Computed values

Within r2SCAN+rVV10, ZnMe2 adsorbed on bare TiN(100) (coverage 0.86 per nm², intact) is found to have a shortest Zn-N bond length between adsorbate and surface of 2.07 angstrom and a largest Zn-C bond length change, adsorbed minus free molecule of 0.069 angstrom.